Simulation summary

## one manganese atom adsorbed on the bare (0001) face of β-phase Si3N4, unreacted with the surface
HSE06+D3(BJ)//r2SCAN+rVV10 results
remark: the same calculation in r2SCAN+rVV10 missed its lab check; the surface is metastable, as it has a lower form
binding energy against the free atom (positive if bound): 4.15 eV

## Bi/InP(110) (single adatom, bare surface), unreacted with the surface
HSE06+D3(BJ)//r2SCAN+rVV10 results
remark: the same calculation in r2SCAN+rVV10 missed its lab check
binding energy against the free atom (positive if bound): 2.07 eV